Computed values

Formula  Symmetry  System  Functional  Remark  Specific surface energy [J/m2]
neodymium manganese oxide Nd$_{7}$Mn$_{9}$O$_{28}$  Pm, no. 6  (101) surface plane  r2SCAN  may be polar  1.12
BiSbTe$_{3}$(0001) surface  R3m, no. 160  -  r²SCAN+rVV10  -  0.16
gadolinium cobalt iridium boride Gd$_{2}$CoIrB$_{4}$  P2$_{1}$/m, no. 11  (101) surface plane  r²SCAN+rVV10  -  1.87
ThSnN  P4/nmm  (001) surface  r²SCAN+rVV10  -  1.26
tantalum nickel boride TaNi$_{2}$B$_{2}$  I4/mmm, no. 139  (110) surface plane  r2SCAN  -  3.02
Mg$_{3}$Hf$_{2}$TiPt$_{6}$ intermetallic  I4/mmm, no. 139  (101) surface plane  r2SCAN  -  1.51
palladium hydride Pd$_{4}$H$_{3}$  Cmmm, no. 65  (001) surface plane  r2SCAN  -  1.07
aluminium orthophosphate(100) surface  P2$_{1}$, no. 4  -  r²SCAN+rVV10  -  1.42
CdAlSiAs$_{3}$(20$\bar{1}$) surface  P2$_{1}$, no. 4  -  r2SCAN  -  0.61
cobalt manganese nitride CoMn$_{4}$N$_{5}$  I4/m, no. 87  (310) surface plane  r2SCAN  -  0.96
Zr$_{6}$Ti$_{2}$Re intermetallic  R$\bar{3}$, no. 148  (12$\bar{3}$2) surface plane  r2SCAN  -  1.78
scandium ruthenium nitride Sc$_{3}$RuN  Pm$\bar{3}$m, no. 221  (100) surface plane  r2SCAN  -  1.35
Cu$_{6}$Zn$_{6}$Al intermetallic  Fmm2, no. 42  (110) surface plane  r2SCAN  -  1.54
calcium chromium rhenium oxide Ca$_{2}$CrRe$_{2}$O$_{12}$  C2/c, no. 15  (10$\bar{1}$) surface plane, NM calculation  r2SCAN  -  0.31
Cu2SCl  I-42d  (112) surface  r2SCAN  -  0.36
ZrPd2  I4/mmm  (001) surface  r2SCAN  -  1.71
Sr$_{2}$Mg$_{2}$Cu$_{3}$Zn$_{12}$ intermetallic  R$\bar{3}$m, no. 166  (01$\bar{1}$5) surface plane  r2SCAN  -  0.97
magnesium palladium arsenide MgPdAs  F$\bar{4}$3m, no. 216  (100) surface plane  PBEsol  -  1.04
LaBiO2Se  Cmcm  (010) surface  r2SCAN  -  0.77
thallium fluorosilicate(551) surface  Fm$\bar{3}$m, no. 225  -  r²SCAN+rVV10  -  0.24
SnPo(311) surface  Fm$\bar{3}$m, no. 225  -  r²SCAN+rVV10  -  0.39
MnFeRu2Ga2  P-3m1  (0001) surface  r2SCAN  -  1.77
BeCP2  I-42d  (001) surface  r²SCAN+rVV10  may be polar  1.67
strontium aluminum rhodium oxide Sr$_{2}$AlRhO$_{6}$  Fm$\bar{3}$m, no. 225  (110) surface plane  PBEsol  -  1.40
lanthanum titanium oxide La$_{4}$Ti$_{3}$O$_{12}$  R$\bar{3}$, no. 148  (11$\bar{2}$3) surface plane  r2SCAN  -  1.19
KMoOCl$_{5}$(110) surface  C2/m, no. 12  -  r²SCAN+rVV10  -  0.12
MgPo  R-3m  (01-12) surface  r²SCAN+rVV10  -  0.47
iron aluminum silicide Fe$_{8}$Al$_{18}$Si$_{5}$  R$\bar{3}$, no. 148  (11$\bar{2}$3) surface plane, NM calculation  r2SCAN  perhaps lowered by a distortion  1.67
cadmium zinc bromide Cd$_{3}$Zn$_{5}$Br$_{16}$  C2, no. 5  (101) surface plane  r²SCAN+rVV10  perhaps lowered by a distortion  0.28
aluminum antimonide Al$_{3}$Sb$_{4}$  R3m, no. 160  (11$\bar{2}$3) surface plane  r²SCAN+rVV10  -  0.72
zirconium lead telluride Zr$_{5}$Pb$_{2}$Te  Cmcm, no. 63  (010) surface plane  r²SCAN+rVV10  -  1.45
cubic antiperovskite Ca3GeO  Pm-3m  (110) surface  r²SCAN+rVV10  -  0.97